* Ti4ZnGeC2 in P-6m2, fluorine on the carbon site (FC), 1/8 substitution: GGA-PBEsol electronic density of states near the Fermi level (within about 0.4 eV) 0.506 states/eV per atom
* ZnIn2Se2S2 in Cmm2: HLE17 m_h* (harmonic average over directions) 0.497 m₀
* AgScO2 in C2/m: BEEF-vdW volume 14 Å³ per atom
* Rb2O in R-3m, (11-20) surface, 6.3 Å film: AM05 (remark: doubtful: the cells may differ in a second way, such as a distortion that only some of them made, so their differences needn't come from the stated change) ionization potential (IP) 1.2 eV
* MgLa2IrO6 in P21/c, (010) surface, 11.2 Å film: GGA-PBEsol magnetic moment 0.1 μB per atom
* Ca2RuAg3O6 in C2/m: r²SCAN0 (remark: not the ground state) calculated widest band gap in the vicinity of the Fermi level 2.694 eV, calculated energy separation between the highest filled and lowest empty states 2.694 eV, largest local magnetic moment (spin contribution) 1.987 μB
* InGa6P2As5 in Cm, neutral missing gallium atom (VGa) (site 1 of 6), 28-atom supercell, elemental reference states: PET-OMAD-S (machine-learned potential) E_form 3.3 eV
* Sc3Pt7Si4 in P-1: r2SCAN meta-GGA electronic density of states near the Fermi level (within about 0.4 eV) 0.412 states/eV per atom
* KLuO2 (11-20) surface in P6_3/mmc, 6.7 Å thick film: GGA-PBEsol ionization potential (IP) 3.1 eV
* TaP in I41md, (100) surface, 8.3 Å film: GGA-PBEsol workfunction 4.8 eV
* Ta3W5 in Im-3m, vanadium on the tantalum site, 1/12 substitution: MACE-MPA-0 (machine-learned potential) substitution energy E_sub 0.3 eV
* BaPd2PSb in Fmmm: GGA-PBEsol electronic density of states near the Fermi level (within about 0.4 eV) 0.450 states/eV per atom
* MoCo2Pt (1 0 0) surface in I-4m2, 7.3 Å thick film: GGA-PBEsol electronic density of states near the Fermi level (within about 0.2 eV) 1.268 states/eV per atom, spin polarization around the Fermi energy -29.12 %, largest local magnetic moment (spin contribution) 1.179 μB
* Au4Ag4GaSn in C2: r2SCAN meta-GGA formation energy -0.1 eV atom⁻¹
* Mg3VRh4 in P4/mmm, (110) surface, 4.3 Å film: PBEsol+SOC electronic density of states near the Fermi level (within about 0.2 eV) 0.838 states/eV per atom, largest local magnetic moment (spin contribution) 0.000 μB
* Pt4CuSe8 in R-3m: HSE06 hybrid DFT electronic density of states near the Fermi level (within about 0.4 eV) 0.165 states/eV per atom
* YB2C2 in I4/mcm, (101) surface, 6.4 Å film: WC (remark: doubtful: it includes the strain energy of another functional's geometry) E_surf 2.1 J/m2
* Li2CeN2 in P-3m1, (10-11) surface, 8.0 Å film: r2SCAN meta-GGA mean nearest-neighbour distance 2.115 angstrom, height difference between the highest and lowest nuclei in the film 6.608 angstrom, smallest interatomic separation 2.046 angstrom
* Hf6P3SeS5 in Cm: PET-OMat-S (machine-learned potential) (remark: doubtful: it includes the strain energy of another functional's geometry) formation energy -1.4 eV atom⁻¹
* ordered Sb2S0.5Te2.5 in Pm, arsenic on the tellurium site (AsTe) (site 2 of 5), 1/20 substitution: HSE06+D3(BJ) calculated widest band gap in the vicinity of the Fermi level 0.551 eV, calculated energy separation between the highest filled and lowest empty states 0.000 eV
* D022 TaAl3, zirconium on the tantalum site (ZrTa), 1/9 substitution: HSE06 hybrid DFT electronic density of states near the Fermi level (within about 0.4 eV) 0.152 states/eV per atom
* Sc3Hf5N8 in R-3m, neutral antisite scandium on the hafnium sublattice (ScHf) (site 2 of 3), supercell of 32 atoms: optB88-vdW electronic density of states near the Fermi level (within about 0.4 eV) 0.244 states/eV per atom
* Ca5As4P4 (0 1 0) surface in C2/m, 18.1 Å thick film: HISS ionization potential (IP) 4.2 eV
* Pb5SSe2Te2 in I4mm, (010) surface, 9.3 Å film: HISS calculated minimum direct energy gap 1.265 eV
* RbAg3Se2 (1 1 0) surface in C2/m, 8.3 Å thick film: GGA-PBEsol E_surf 0.3 J/m2
* Ba2IrO4 in I4/mmm, aluminum on the iridium site (AlIr), 1/5 substitution: r2SCAN meta-GGA electronic density of states near the Fermi level (within about 0.4 eV) 0.426 states/eV per atom
* MnFe4Pt3Ni4 in Pmmm: r2SCAN meta-GGA lattice constant a 3.641 angstrom, lattice constant b 3.729 angstrom, lattice constant c 11.25 angstrom
* 4H-SiC in P6_3mc, rhenium on the silicon site (ReSi) (site 1 of 2), 1/16 substitution: r²SCAN+rVV10 net magnetic moment of the simulation cell (spin only) 1 μB, largest local magnetic moment (spin contribution) 0.531 μB
* FeNiB2 (0 1 0) surface in P2_1/m, 9.0 Å thick film: r2SCAN meta-GGA magnetic moment 0.3 μB per atom
* Y2Au4ZnGa3 in C222, nickel on the gold site (NiAu) (site 2 of 3), 1/12 substitution: r²SCAN+rVV10 electronic density of states near the Fermi level (within about 0.4 eV) 0.456 states/eV per atom
* In2Se in C2/m, (100) surface, 9.1 Å film: GGA-PBEsol mean nearest-neighbour distance 2.854 angstrom, height difference between the highest and lowest nuclei in the film 7.225 angstrom, smallest interatomic separation 2.685 angstrom
* YSeO3F (0 0 1) surface in P2_1/c, 3.5 Å thick film: GGA-PBEsol electron affinity χ 2.9 eV